Q: What does HSE06 give for the Al_Ga–Mg_Ga complex in beta-Ga2O3 (charge 0, spin 1/2, on the Ga site with 6 O at a mean 2.00 Å and the Ga site with 6 O at a mean 2.00 Å, about C1 symmetry, nucleus: O with 3 Ga at 1.84 to 1.96 Å, 3.05 Å from the atom with the most spin)?
A: The PAW-sphere p spin population of the atom is 0.018 electrons.